According to DFT (PBE), tetragonal CuAgNa₂I₄ [P4̄2m] has an electron effective mass of 0.26 m_0.